Simulation summary

Compound & Symmetry & Method & Remark & Formation energy [eV/atom] & observed \\
\hline
CN3NbTi3 & R3m & MACE-MPA-0 (machine-learned potential) & - & -1.42 & - \\
ordered Sn0.5Ge0.5Se0.5S1.5 & P1 & PBEsol & - & -0.32 & - \\
CuInSSe & Cc & PBE & - & -0.47 & - \\
δ′-NbN & P63/mmc & SevenNet-0 (machine-learned potential) & - & -1.00 & NbN (phase not stated): formation enthalpy = -1.225 eV/atom (298.15 K) \\
ordered Hf0.5Zr0.5GeO4 & I-4 & PBE & doubtful: it includes the strain energy of another functional's geometry & -2.64 & - \\
Fe3La4MnSi4 & I-42m & PBE & doubtful: it includes the strain energy of another functional's geometry & -0.55 & - \\
HfO2 & P42/nmc & r²SCAN & doubtful: it includes the strain energy of another functional's geometry & -3.87 & HfO2 (monoclinic, P21/c): formation enthalpy = -1144.7 kJ/mol (298 K) \\
ordered ZrGe0.5Si0.5O4 & Pm & PBEsol & - & -2.78 & - \\